Computed values

compound; case; theory; remark; lowest-energy removal cost among the sites examined, any ligands taken off the surface [eV]
Si(111), with one F on each top Si atom, after adsorbing 6.9 F per nm²; removal of one surface atom as SiF2(g), 1.15 nm² cell; RPBE//r²SCAN+rVV10; "not checked against measurements; a rebuilt layer, which a real surface needn't reach; an upper bound"; 1.02
initially unpassivated gold (100) surface with fluorine adsorbed to an areal density of 5.9 atoms/nm²; removal of one surface atom as AuF3(g), surface unit cell of 1.34 nm²; r²SCAN+rVV10; "not checked against measurements; an upper bound"; 4.37
initially bare NbN(100) after substitution of 2.6 N per nm², each by 3 F; removal of one surface atom as NbF5(g), surface unit cell of 0.78 nm²; r²SCAN+rVV10; "not checked against measurements; an upper bound"; 4.80
hydroxylated α-Al2O3(1-102), with 4.1 terminal OH and 4.1 bridging OH per nm², after replacing 8.2 OH per nm² by Cl; removal of one surface atom as AlCl3(g), surface unit cell of 1.22 nm²; HSE06//r²SCAN+rVV10; "not checked against measurements; a rebuilt layer, which a real surface needn't reach; an upper bound; the starting surface has a lower form"; 2.64
chlorine-terminated (100) surface of Si₀.₅Ge₀.₅ in the 2×1 reconstruction, each dimer atom singly capped, following adsorption of 13.1 oxygen atoms per square nanometer; removal of one surface atom as SiCl(g), surface unit cell of 1.23 nm²; HSE06//r²SCAN+rVV10; "not checked against measurements; a rebuilt layer, which a real surface needn't reach; an upper bound; one random arrangement of the alloy"; 6.19
clean Nb(110) surface; removal of one surface atom as Nb(g), surface unit cell of 0.92 nm²; rev-vdW-DF2//r²SCAN+rVV10; "not checked against measurements; an upper bound"; 8.63
diamond(111), with one H on each top C atom, after adsorbing 1.1 HF per nm²; removal of one surface atom as CF(g), surface unit cell of 0.88 nm²; rev-vdW-DF2//r²SCAN+rVV10; "not checked against measurements; a rebuilt layer, which a real surface needn't reach; an upper bound; this coverage is unstable against its neighbours, or a lower structure was missed"; 8.92
initially bare GaN(101̄0) after substitution of 3.0 N per nm², each by 3 F; removal of one surface atom as GaF3(g), surface unit cell of 0.99 nm²; HSE06//r²SCAN+rVV10; "not checked against measurements; an upper bound"; 3.17
initially unpassivated rhodium (100) surface with nitrogen adsorbed to an areal density of 10.5 atoms/nm²; removal of one surface atom as Rh(g), surface unit cell of 1.15 nm²; rev-vdW-DF2//r²SCAN+rVV10; "not checked against measurements; a rebuilt layer, which a real surface needn't reach; an upper bound; r2SCAN+rVV10's magnetism here may be an artefact"; 7.03
GaAs(110) surface carrying 13.3 adsorbed oxygen atoms per nm², with no adsorbates beforehand; removal of one surface atom as Ga(g), surface unit cell of 1.35 nm²; r²SCAN+rVV10; "not checked against measurements; a rebuilt layer, which a real surface needn't reach; an upper bound"; 6.06
initially bare Ru(10-10), after adsorbing 17.4 F per nm²; removal of one surface atom as RuF4(g), 0.92 nm² cell; r²SCAN+rVV10; "not checked against measurements; a rebuilt layer, which a real surface needn't reach; an upper bound; its electronic state is in doubt; r2SCAN+rVV10's magnetism here may be an artefact"; 1.23
4H-SiC(000-1), with one H on each top C atom, after adsorbing 2.0 HF per nm²; removal of one surface atom as SiF(g), 0.98 nm² cell; RPBE//r²SCAN+rVV10; "not checked against measurements; a rebuilt layer, which a real surface needn't reach; an upper bound; on the hexagonally stacked one of this polytype's two terraces"; 8.02